First-principles data

formula & symmetry & lab value & theory & remark & heat of formation [eV/atom] \\
\hline
In3VO4Cl4 & Fmm2 & - & r2SCAN+D3(BJ)-ATM & - & -1.82 \\
K2AlO2F & P-3m1 & - & DFT-HSE06 & - & -2.40 \\
CaTl2GeS4 & I-42m & - & PET-MAD-S 1.6 (machine-learned potential) & - & -0.96 \\
In4PAs3 & I-42m & - & DFT-PBEsol & - & -0.20 \\
ordered Hf0.25Ti0.75N & I4/mmm & - & MACE-MPA-0 (machine-learned potential) & - & -1.77 \\
CsRbCdZrO4 & I-4 & - & r2SCAN+D3(BJ) & - & -2.25 \\
GaMnF6 & R-3 & - & DFT-r2SCAN & - & -2.82 \\
NbSiC & P4/nmm & - & DFT-PBEsol & - & -0.16 \\
HgCd2BeSe4 & Pmm2 & - & DFT-r2SCAN & - & -0.63 \\
RuMoHf2 & P4/mmm & - & rSCAN & - & -0.43 \\
SrCaIr2Si2 & P4mm & - & vdW-DF-C09 & - & -0.80 \\
Cd2HgS2Te & P3m1 & - & DFT-PBEsol & - & -0.39 \\
ScZr2AgCu2Al3 & Amm2 & - & AM05 & - & -0.38 \\
HfVS4 & P2/m & - & HSE06+D3(BJ) & - & -1.45 \\
LiAuCs4As2 & C2/m & - & DFT-HSE06 & doubtful: it includes the strain energy of another functional's geometry & -0.52 \\
AgNi2Co & R-3m & - & r2SCAN+rVV10 & doubtful: it includes the strain energy of another functional's geometry & 0.22 \\
AuAgRb2Te2 & P-6m2 & - & PET-MAD-S 1.6+D3(BJ) (machine-learned potential) & - & -0.76 \\
ordered Mg0.5Cd0.5PbSb2 & I-4 & - & DFT-PBEsol & - & 0.07 \\
SnCs2S2O8 & R-3m & - & MACE-MPA-0 (machine-learned potential) & - & -1.77 \\
Ga3AlIn2P6 & P1 & - & MACE-MPA-0 (machine-learned potential) & - & -0.38 \\
Ga2Mg & P6/mmm & Ga2Mg (phase not stated): formation enthalpy = -34.2 kJ/mol (referred to solid Mg and solid Ga) & DFT-PBEsol & - & -0.12 \\
Ga5N2As3 & Imm2 & - & DFT-PBEsol & - & -0.22 \\
Hf2SrKO6 & P4/mmm & - & DFT-HSE06 & - & -2.91 \\
WCaSr2O6 & C2/m & - & DFT-PBEsol & - & -2.88 \\
BaAg5 & P6/mmm & - & PET-OMat-S (machine-learned potential) & - & -0.18 \\
ordered Ge0.5Si5.5C & R3m & - & OFR2 & doubtful: it includes the strain energy of another functional's geometry & 0.24 \\
HfTiZnIn & P4mm & - & PET-OMAD-S (machine-learned potential) & - & -0.21 \\
Li2TlI3 & P-4m2 & - & PET-MAD-S 1.6 (machine-learned potential) & - & -1.29 \\
YKCs2Cl6 & Fm-3m & - & TPSS & - & -2.23 \\
Nb10MnRe & I4/mmm & - & MACE-MPA-0 (machine-learned potential) & - & -0.07 \\
Rh3Cu6InSn2 & C2/m & - & optPBE-vdW & - & -0.13 \\
Y3N2 & P-3m1 & - & DFT-PBEsol & - & -1.48 \\